DFT results

Compound; System; Functional; Remark; Result
clean NiAl(110) surface; ordered monolayer of the carboxylic acid C8H8O2 (R-COOH → RCOO* + ½ H2, R = benzyl), 3.46 molecules per nm², 2 per cell; optB88-vdW on rev-vdW-DF2 geometries; "this kind of calculation missed its lab check; such changes were mostly too negative; noisy by about 0.05 eV"; work function shift relative to the uncoated surface -1.41 eV
(100) face of bare copper; ordered monolayer of the carboxylic acid C7HF5O2 (R-COOH → RCOO* + ½ H2, R = pentafluorophenyl), 3.94 molecules per nm², 2 per cell; BEEF-vdW on rev-vdW-DF2 geometries; "this kind of calculation missed its lab check; such changes were mostly too negative"; work function shift relative to the uncoated surface 0.77 eV
clean GaN(10-10) surface; ordered monolayer of the phosphonic acid C11H25O3P (R-PO(OH)2 → RPO3H* + H*, R = undecyl, H* on a surface anion), 2.43 molecules per nm², 2 per cell; optB88-vdW on rev-vdW-DF2 geometries; "this kind of calculation missed its lab check; such changes were mostly too negative; protons moved, so the layer isn't quite the equation's product"; work function change upon coating (vacuum level shift, no band bending) 0.54 eV
(111) face of bare silver; ordered monolayer of the phosphonic acid C11H23O3P (R-PO(OH)2 → RPO3H* + ½ H2, R = undec-10-enyl), 3.47 molecules per nm², 1 per cell; optB88-vdW on rev-vdW-DF2 geometries; "this kind of calculation missed its lab check; such changes were mostly too negative; noisy by about 0.05 eV"; work function shift relative to the uncoated surface -0.35 eV
clean TiN(100) surface; ordered monolayer of the thiol C7H8S (R-SH → RS* + ½ H2, R = benzyl), 4.48 molecules per nm², 2 per cell; rev-vdW-DF2; "this kind of calculation missed its lab check; such changes were mostly too negative"; work function shift relative to the uncoated surface 1.17 eV
clean AlN(10-10) surface; ordered monolayer of the carboxylic acid C12H22O2 (R-COOH → RCOO* + H*, R = undec-10-enyl, H* on a surface anion), 3.24 molecules per nm², 1 per cell; BEEF-vdW on rev-vdW-DF2 geometries; "this kind of calculation missed its lab check; such changes were mostly too negative"; work function change upon coating (vacuum level shift, no band bending) -1.18 eV
bare rutile GeO2(110); ordered monolayer of the thiol C10H5F17S (R-SH → RS* + H*, R = 1H,1H,2H,2H-perfluorodecyl, H* on a surface anion), 3.74 molecules per nm², 2 per cell; optB88-vdW on rev-vdW-DF2 geometries; "this kind of calculation missed its lab check; sensitive to the slab's thickness; such changes were mostly too negative"; work function change upon coating (vacuum level shift, no band bending) -0.47 eV
bare CoSi2(111), ending in a Si-Co-Si trilayer; ordered monolayer of the thiol C6H6S (R-SH → RS* + ½ H2, R = phenyl), 4.1 molecules per nm², 2 per cell; rev-vdW-DF2; "this kind of calculation missed its lab check; such changes were mostly too negative"; work function shift relative to the uncoated surface -1.75 eV